Simulation summary

CCH2CHC* dissociation to CCHCHC* + H* at the (211) surface of iridium
functional: RPBE//rev-vdW-DF2
remark: not checked against measurements
energy of reaction with all species adsorbed separately: -0.19 eV

dissociative ionization of gaseous TaCl3(OH) into TaCl2(OH) + Cl⁺ + 2 e⁻ by electron impact
functional: PBE0-D3(BJ)//ωB97X-D3(BJ)
remark: not checked against measurements; a ground state's spin is unsure
0 K thermochemical threshold energy: 17.32 eV

amorphous 1:1:4 indium-gallium-zinc oxide, O atom (bonded to 1 In, 1 Ga and 2 Zn; 3.17 Å from the defect) at an O vacancy holding one H (charge -1; as H on metal; the missing O was bonded to 1 In and 2 Zn; nearest metals Zn at 1.9 Å, Zn at 1.9 Å, In at 2.5 Å, Zn at 3.0 Å and Ga at 3.1 Å)
functional: r²SCAN
remark: not checked against measurements; a learned potential made the glass; metals trap two of the electrons, and in HSE06 such forms are almost never as stable as charge +1; includes a lasting rearrangement of the glass; without the cell's charged background, about 0.2 eV higher per unit of positive charge; with the core hole its sign may differ
initial-state chemical shift of the O 1s binding energy from its mean in the defect-free film: 0.86 eV
change in the atom's initial-state O 1s binding energy on introducing the defect: 0.12 eV

TeO2 + Br⁻ channel of DEA to gaseous TeO2Br
functional: PBE0-D3(BJ)//ωB97X-D3(BJ)
remark: not checked against measurements
0 K thermochemical threshold energy: -2.27 eV

bare Ru(0001) vs. amorphous Si3N4 (4.3 nm⁻² NH2, 4.3 nm⁻² NH), initial uptake of bis(ethylcyclopentadienyl)ruthenium after the inhibitor thiophene (100 Pa; a full layer wherever it stays), precursor pressure at the surface 10 Pa
functional: transition-state theory on r²SCAN+rVV10 (no better than guessing on published processes)
remark: this method missed its lab check on sticking probabilities; first steps on ideal surfaces, not a film's selectivity; one patch of a glass that a learned potential made; the slab has a lower form; this approach missed its lab check on selectivity; uptake on Ru(0001) is rough; uptake on Si3N4 is rough
log10 of the uptake rate ratio of Ru(0001) to Si3N4 at 150 °C: 21.8
log10 of the uptake rate ratio of Ru(0001) to Si3N4 at 250 °C: 17.5
log10 of the uptake rate ratio of Ru(0001) to Si3N4 at 350 °C: 14.7

the gas-phase dissociative electron attachment e⁻ + TiF4(PMe3) → TiF3(PMe3) + F⁻
functional: r²SCAN-D4//ωB97X-D3(BJ)
remark: not checked against measurements
0 K thermochemical threshold energy: 2.42 eV

electron-impact ion-pair formation from gas-phase BClBr2 giving BBr2⁺ and Cl⁻
functional: PBE0-D3(BJ)//ωB97X-D3(BJ)
remark: not checked against measurements
0 K thermochemical threshold energy: 8.66 eV

Ru(0001) with a quarter monolayer of atomic oxygen adsorbed at hcp hollows in a (2×2) arrangement, surface Ru atom (bonded to H, O and 9 Ru; 1.1 Å below the adsorbate-free surface's top heavy atom) beside the adsorbed product of the step NH3 → NH2* + H* (NH3 dissociates at a bond to H), surface concentration Γ = 0.99 nm⁻²
functional: RPBE ΔSCF on r²SCAN+rVV10 geometries
remark: the product may have lower forms
EB(Ru 3d5/2) (EF = 0, calibrated to one experimental line): 280.06 eV
ΔBE(Ru 3d5/2) vs. the substrate peak: 0.07 eV

hydrogen interstitial in an amorphous HfO2 capacitor stack with Ru(0001) electrodes, depth in electrode 3.2 Å (from interface 1), sheet density 10.5×10¹³ cm⁻²
functional: LAK
remark: one site in one model; only its sign was checked against measurements
electron injection barrier shift (positive = EWF increase): 0.00 eV

α-quartz silicon dioxide, S substitutional on O paired with an O vacancy, charge 0, atom: S with 2 Si at 2.09 to 2.10 Å, part of the defect
functional: r²SCAN
ground-state partial charge on sulfur from Bader analysis: -1.38 e

amorphous In-Zn oxide (In:Zn = 1:3), H atom (neighbours Zn at 1.73 Å (which has 4 O), Zn at 2.13 Å (5 O); nearest O at 2.12 and 2.66 Å) with the most spin in its sphere at interstitial H (charge 0; as H on metal; nearest metals Zn at 1.7 Å, Zn at 2.1 Å, Zn at 2.8 Å, Zn at 3.0 Å and Zn at 3.1 Å)
functional: LAK on r²SCAN geometries
remark: a learned potential made the glass; the structure isn't a minimum in HSE06; this form is never the stable one in HSE06
l = 0 component of the spin population in the atom's PAW augmentation sphere: 0.228 electrons

clean (111) surface of aluminum, Cl atom (in Cl2MoO; bonded to Mo) of the adsorbed product of the step MoO2Cl2 → MoOCl2* + O*, surface concentration Γ = 0.91 nm⁻²
functional: r²SCAN+rVV10
remark: the product may have lower forms
internuclear distance of the chlorine-molybdenum bond: 2.36 angstrom
z − z(top heavy atom of the adsorbate-free surface): 2.9 angstrom